DFT results

transition state in the aqueous oxidation of the Si-H bond of Si-H at a corner of a ten-atom cage cut from silicon and capped with H, as on a (111) face (a cluster model of silicon) by H2O2 with HCl, 3 further explicit waters, etchant at 1 mol/L, its parts already together, one-step oxidation; at this point: Si-O forms, H-O forms, Si-H breaks, O-O breaks and 2 H transfers by ωB97M-V/SMD//B3LYP-D4 (remark: probably too high, as this functional overestimates saddles with a long O-O bond) => Wiberg bond index (WBI) for the Si-H bond to the departing group 0.68, partial charge on the central Si from IAO population analysis 0.07 e, leaving-hydrogen IAO charge 0.00 e, Wiberg bond order of the Si–O bond being formed 0.11
second intermediate in the aqueous cleavage of the Si-H bond of SiF3-H by water (helped by NH3), 3 further explicit waters, etchant at 1 mol/L, associative path; at this point: adduct by ωB97M-V/SMD//B3LYP-D4 => Wiberg bond index (WBI) for the Si-H bond to the departing group 0.79, partial charge on the central Si from IAO population analysis 1.71 e, leaving-hydrogen IAO charge -0.29 e